First-principles data

Within r2SCAN meta-GGA, RhSbO4 (P21/c) is found to have a m*$_h$,∥c of 2.0 m₀, a hole effective mass along the b axis of 2.5 m₀ and a m$_h$* normal to the bc plane of 34 m₀.
Y$_4$Mg$_3$Pt (P4/mmm) was studied in r2SCAN meta-GGA, where its V/N equals 25.7 Å³/atom.
Within r2SCAN+rVV10, C$_{16}$H$_{13}$NO$_4$ (P$\bar{1}$) is found to have an average volume of carbon atoms by Bader partitioning of 10.1 Å³, an average volume of hydrogen atoms by Bader partitioning of 6.1 Å³, an average volume of oxygen atoms by Bader partitioning of 15.4 Å³ and an average volume of nitrogen atoms by Bader partitioning of 7.1 Å³.
Within r2SCAN meta-GGA, MgPt$_4$Ga$_2$Al (R$\bar{3}$m) is found to have a perceptual lightness L* of 79, an a* of -1, a b* of 8 and a CIELAB chroma of 8.
Within r2SCAN meta-GGA, Sc$_2$RhGe (P2$_1$/m) is found to have a bulk modulus B of 102 GPa.
MgPd$_4$Zn$_8$ (I4/mmm) was studied in r2SCAN meta-GGA, where its d$_{NN}$(Pd–Zn) equals 2.55 Å and its d$_{NN}$(Mg–Zn) equals 2.89 Å.
The 193Ir Mössbauer effect in CaIr (P6$_3$/mmc) was studied in r2SCAN meta-GGA, where its iridium isomer shift referenced to metallic iridium equals 2.94 mm/s.
Within r2SCAN meta-GGA, RaLaCuO$_2$(BO$_3$) (P4bm) is found to have a net spin moment of 0.00 μ_B/atom.
Ba$_2$YWO$_6$ (R$\bar{3}$m) was studied in r2SCAN+U shifted to the HSE06 gap, where its refractive index n (λ → ∞) equals 2.29, its electronic dielectric constant equals 5.24, its real refractive index (589 nm) equals 2.03, its optical anisotropy Δn in the long-wavelength limit equals 0.083, its birefringence at 589 nm equals 0.169 and its photon energy at which the direct absorption coefficient reaches 1 μm⁻¹ equals 1.28 eV.
MgPt$_9$Sn$_2$ (P4/mmm) was studied in r2SCAN meta-GGA, where its unscreened plasma energy of the conduction electrons equals 3.09 eV, its minimum unscreened plasma energy over polarizations equals 2.37 eV, its lowest plasmon energy ħω_pl equals 22.80 eV, its opaque-surface solar absorptance α$_{sol}$ equals 40 %, its T$_{vis}$ of a 10 nm film equals 11 % and its hyperbolic bandwidth equals 0.00 eV.
NaReBr$_6$ (C2/m) was studied in r2SCAN+rVV10, where its theoretical energy band gap equals 0.00 eV.
La$_2$Mg$_2$Sb$_3$ (C2/m) was studied in r2SCAN+rVV10, where its bulk modulus B equals 52 GPa.